Calculated properties

Within DFT (LDA), a (110) superlattice of rock-salt MgO and BeO (2 and 1 cation planes in turn, stress-free) (remark: not checked against measurements) is found to have an E − [0.667 E(rs-MgO) + 0.333 E(wz-BeO)] of 325.0 meV per formula unit.